DFT results

With r2SCAN, we obtain for ullmannite (NiSSb) a formation energy of -0.35 eV/atom.
Calculations on Cu₂K₂SnTe₄ in Fmm2 with r²SCAN+rVV10 yield a formation energy of -0.56 eV/atom.
Calculations on La₃STe₂ in P3̄m1 with LDA yield a formation energy of -1.82 eV/atom.
With r2SCAN, we obtain for AlAsO₄ in I4̄ a formation energy of -2.16 eV/atom. Experimentally, AlAsO4 (P3121) has a formation enthalpy of -1431.1 kJ/mol (298.15 K).
With r2SCAN, we obtain for Co₂Dy₂Mg in Immm a formation energy of -0.09 eV/atom.
Calculations on Se₄TaTl₃ in I4̄3m with r2SCAN yield a formation energy of -0.71 eV/atom.
With r²SCAN+rVV10, we obtain for AsCsFe in P4/nmm a formation energy of -0.36 eV/atom.
Calculations on Mo3Al2C in P4132 with r2SCAN yield a formation energy of -0.21 eV/atom.